[r2SCAN+rVV10] non-crystalline Hf2Si2O5N2, reaction Hf-N + H2 → Hf-H + H-N of one molecule with one Hf-N bond, at a single Hf–N bond (length 2.05 Å) picked for a low-lying product, the Hf attacked having 3 N and 3 O bonded and the N leaving having 1 Si and 2 Hf, angled 116° and 130° to the bond (remark: this method missed its lab check on reaction energies; a learned potential made the glass; other bonds change too; the search is unsure in glasses with a metal; the attacked bond doesn't fully break): Δ_rG at 25 °C and gas partial pressures of 1 bar each = 0.07 eV, Δ_rG at 400 °C and gas partial pressures of 1 bar each = 0.59 eV, Δ_rG at 900 °C and gas partial pressures of 1 bar each = 1.29 eV
[r2SCAN+rVV10] a-SiOC (9 at.% C, H-free, Si42C10O64 supercell), reaction Si-C + CH3OH → Si-OCH3 + H-C of one molecule with one Si-C bond, at a representative 1.95 Å Si–C bond, with the attacked Si coordinated by 2 O and 2 C, and the leaving C by 4 Si at 96°, 103° and 127° to that bond (remark: this method missed its lab check on reaction energies; the glass is a bond-switching model): Δ_rG at 25 °C and gas partial pressures of 1 bar each = 1.45 eV, Δ_rG at 400 °C and gas partial pressures of 1 bar each = 2.24 eV, Δ_rG at 900 °C and gas partial pressures of 1 bar each = 3.25 eV
[r2SCAN+rVV10] non-crystalline AlN, reaction Al-N + CH3OH → Al-OCH3 + H-N of one molecule with one Al-N bond, attack at Al 4-fold coordinated by N, leaving N 3-fold coordinated by Al at 116° and 136° to the reacting bond, one 1.83 Å bond chosen for low product energy (remark: this method missed its lab check on reaction energies; a learned potential made the glass; other bonds change too; the search is unsure in glasses with a metal; the molecule falls apart with no barrier): Δ_rG at 25 °C and gas partial pressures of 1 bar each = 1.81 eV, Δ_rG at 400 °C and gas partial pressures of 1 bar each = 2.63 eV, Δ_rG at 900 °C and gas partial pressures of 1 bar each = 3.68 eV
[r2SCAN+rVV10] non-crystalline InGaZnO4, reaction In-O + H2 → In-H + H-O of one molecule with one In-O bond, at one 2.2 Å bond chosen for a low-lying TS, where the attacked In has 5 O neighbors and the leaving O has 2 Zn and 2 In, at 103°, 104° and 105° to the bond (remark: this method missed its lab check on reaction energies; a learned potential made the glass; other bonds change too; the search is unsure in glasses with a metal; reducing the cations instead may be far more favourable; includes a lasting rearrangement of the glass): Δ_rG at 25 °C and gas partial pressures of 1 bar each = 0.38 eV, Δ_rG at 400 °C and gas partial pressures of 1 bar each = 0.85 eV, Δ_rG at 900 °C and gas partial pressures of 1 bar each = 1.48 eV
[r2SCAN+rVV10] non-crystalline La2Si2O7, reaction Si-O + H2S → Si-SH + H-O of one molecule with one Si-O bond, at one 1.61 Å bond between the attacked Si (bonded to 4 O) and the leaving O (bonded to 1 Si and 2 La, at 99° and 109° to the bond), selected for its low transition state (remark: this method missed its lab check on reaction energies; a learned potential made the glass; other bonds change too; the search is unsure in glasses with a metal; the attacked bond doesn't fully break): Δ_rG at 25 °C and gas partial pressures of 1 bar each = 1.42 eV, Δ_rG at 400 °C and gas partial pressures of 1 bar each = 2.09 eV, Δ_rG at 900 °C and gas partial pressures of 1 bar each = 2.93 eV
[r2SCAN+rVV10] non-crystalline As2Se3, reaction As-As + HCl → As-Cl + H-As of one molecule with one As-As bond, one bond chosen as typical (2.52 Å), attacked As coordinated by 2 Se and 1 As, leaving As by 2 Se and 1 As, angles to the bond 93°, 106° (remark: this method missed its lab check on reaction energies; a learned potential made the glass): Δ_rG at 25 °C and gas partial pressures of 1 bar each = 0.61 eV, Δ_rG at 400 °C and gas partial pressures of 1 bar each = 1.16 eV, Δ_rG at 900 °C and gas partial pressures of 1 bar each = 1.86 eV
[r2SCAN+rVV10] amorphous Zn2SiO4, reaction Si-O + CH3OH → Si-OCH3 + H-O of one molecule with one Si-O bond, at one 1.66 Å bond picked as typical, with the attacked Si bonded to 4 O, and the leaving O to 2 Si and 1 Zn at angles of 120° and 121° to the bond (remark: this method missed its lab check on reaction energies; a learned potential made the glass; other bonds change too; the search is unsure in glasses with a metal; includes a lasting rearrangement of the glass): Δ_rG at 25 °C and gas partial pressures of 1 bar each = 2.93 eV, Δ_rG at 400 °C and gas partial pressures of 1 bar each = 3.69 eV, Δ_rG at 900 °C and gas partial pressures of 1 bar each = 4.65 eV
[r2SCAN+rVV10] non-crystalline Ta2O5, reaction Ta-O + HCl → Ta-Cl + H-O of one molecule with one Ta-O bond, attack on Ta bonded to 5 O, cleaving one typical 1.93 Å bond to O that bridges 2 Ta at 135° (remark: this method missed its lab check on reaction energies; a learned potential made the glass; other bonds change too; the search is unsure in glasses with a metal; the molecule falls apart with no barrier; the attacked bond doesn't fully break): Δ_rG at 25 °C and gas partial pressures of 1 bar each = 1.82 eV, Δ_rG at 400 °C and gas partial pressures of 1 bar each = 2.43 eV, Δ_rG at 900 °C and gas partial pressures of 1 bar each = 3.21 eV
[r2SCAN+rVV10] SiO2 (amorphous, densified), reaction Si-O + NH3 → Si-NH2 + H-O of one molecule with one Si-O bond, scissile bond of 1.63 Å chosen to give a low-energy product, attacked Si center 4-fold coordinated by O, departing O 2-fold by Si with a bond angle of 138° (remark: this method missed its lab check on reaction energies; the glass is a bond-switching model; other bonds change too): Δ_rG at 25 °C and gas partial pressures of 1 bar each = 0.31 eV, Δ_rG at 400 °C and gas partial pressures of 1 bar each = 0.96 eV, Δ_rG at 900 °C and gas partial pressures of 1 bar each = 1.79 eV
[r2SCAN+rVV10] H-containing amorphous SiOCN (11 at.% H, simulated as Si40O40N18C10H14), reaction Si-C + HCl → Si-Cl + H-C of one molecule with one Si-C bond, 1.98 Å bond selected for a low-energy activated complex, first shell of 3 O and 1 C for the attacked Si, 2 H and 2 Si for the leaving C, Si–C–neighbor angles 101°, 102°, 140° (remark: this method missed its lab check on reaction energies; the glass is a bond-switching model; includes a lasting rearrangement of the glass): Δ_rG at 25 °C and gas partial pressures of 1 bar each = -2.18 eV, Δ_rG at 400 °C and gas partial pressures of 1 bar each = -1.64 eV, Δ_rG at 900 °C and gas partial pressures of 1 bar each = -0.93 eV
[r2SCAN+rVV10] amorphous HfSiO4, reaction Hf-O + CH3OH → Hf-OCH3 + H-O of one molecule with one Hf-O bond, at one 2.19 Å bond picked as typical, with the attacked Hf bonded to 7 O, and the leaving O to 1 Si and 2 Hf at angles of 87° and 136° to the bond (remark: this method missed its lab check on reaction energies; a learned potential made the glass; other bonds change too; the search is unsure in glasses with a metal; the attacked bond doesn't fully break): Δ_rG at 25 °C and gas partial pressures of 1 bar each = 0.84 eV, Δ_rG at 400 °C and gas partial pressures of 1 bar each = 1.59 eV, Δ_rG at 900 °C and gas partial pressures of 1 bar each = 2.56 eV
[r2SCAN+rVV10] silicon (amorphous, hydrogenated, 10 at.% H, cell formula H12Si108), reaction Si-Si + HCl → Si-Cl + H-Si of one molecule with one Si-Si bond, bond length 2.29 Å at one typical site, Si under attack bonded to 1 H and 3 Si, leaving Si to 4 Si, inclined 103°, 113° and 123° to the bond (remark: this method missed its lab check on reaction energies; a learned potential made the glass; other bonds change too; some cells of the glass have a lower form; the attacked bond doesn't fully break): Δ_rG at 25 °C and gas partial pressures of 1 bar each = 1.17 eV, Δ_rG at 400 °C and gas partial pressures of 1 bar each = 1.72 eV, Δ_rG at 900 °C and gas partial pressures of 1 bar each = 2.42 eV
[r2SCAN+rVV10] a-SiC:H with 42 at.% H (modeled as Si40C44H60), reaction Si-CH3 + CH3OH → Si-OCH3 + CH4 of one molecule with one Si-CH3 bond, one representative site: d(Si–C) = 1.86 Å, attacked Si neighbors 4 C, leaving C neighbors 3 H + 1 Si, ∠Si–C–X = 107°, 113°, 114° from this bond (remark: this method missed its lab check on reaction energies; the glass is a bond-switching model): reaction free energy (25 °C, 1 bar of each gas, by-product in the gas phase) = -1.18 eV, reaction free energy (400 °C, 1 bar of each gas, by-product in the gas phase) = -1.02 eV, reaction free energy (900 °C, 1 bar of each gas, by-product in the gas phase) = -0.79 eV
[r2SCAN+rVV10] non-crystalline GeO2, reaction Ge-O + HCl → Ge-Cl + H-O of one molecule with one Ge-O bond, for one 1.75 Å Ge–O bond chosen for its low-energy transition state, attacked Ge coordinated by 4 O, leaving O by 2 Ge, Ge–O–Ge angle 119° (remark: this method missed its lab check on reaction energies; a learned potential made the glass): Δ_rG at 25 °C and gas partial pressures of 1 bar each = 0.11 eV, Δ_rG at 400 °C and gas partial pressures of 1 bar each = 0.66 eV, Δ_rG at 900 °C and gas partial pressures of 1 bar each = 1.36 eV
[r2SCAN+rVV10] non-crystalline La2Hf2O7, reaction Hf-O + H2 → Hf-H + H-O of one molecule with one Hf-O bond, at one 2.15 Å bond picked for a low transition state and for a low product, with the attacked Hf bonded to 6 O, and the leaving O to 2 Hf and 2 La at angles of 90°, 123° and 126° to the bond (remark: this method missed its lab check on reaction energies; a learned potential made the glass; other bonds change too; the search is unsure in glasses with a metal; the energy may include a settling of the glass): Δ_rG at 25 °C and gas partial pressures of 1 bar each = 0.50 eV, Δ_rG at 400 °C and gas partial pressures of 1 bar each = 1.01 eV, Δ_rG at 900 °C and gas partial pressures of 1 bar each = 1.68 eV
[r2SCAN+rVV10] non-crystalline Al3O3N, reaction Al-O + HBr → Al-Br + H-O of one molecule with one Al-O bond, one bond picked for low TS energy, r = 1.74 Å, attacked Al coordination: 2 O + 2 N, leaving O coordination: 3 Al (90°, 124° to the bond) (remark: this method missed its lab check on reaction energies; a learned potential made the glass; other bonds change too; the search is unsure in glasses with a metal; the molecule falls apart with no barrier; the attacked bond doesn't fully break): Δ_rG at 25 °C and gas partial pressures of 1 bar each = 1.63 eV, Δ_rG at 400 °C and gas partial pressures of 1 bar each = 2.22 eV, Δ_rG at 900 °C and gas partial pressures of 1 bar each = 2.97 eV
[r2SCAN+rVV10] non-crystalline MgSiO3, reaction Si-O + HCl → Si-Cl + H-O of one molecule with one Si-O bond, one scissile bond (1.55 Å, chosen for a low TS), attacked Si center bound to 4 O, leaving-group O to 1 Si and 1 Mg at 151° to the scissile bond (remark: this method missed its lab check on reaction energies; a learned potential made the glass; other bonds change too; the search is unsure in glasses with a metal; the molecule falls apart with no barrier; the attacked bond doesn't fully break): Δ_rG at 25 °C and gas partial pressures of 1 bar each = 0.92 eV, Δ_rG at 400 °C and gas partial pressures of 1 bar each = 1.54 eV, Δ_rG at 900 °C and gas partial pressures of 1 bar each = 2.34 eV